Computed values

r²SCAN run on HfC (Fm3̄m), Mo incorporated on the Hf sublattice (remark: not checked against measurements) finished: defect formation energy of dissolved Mo, chemical potentials fixed by bulk Mo and bulk Hf = 2.29 eV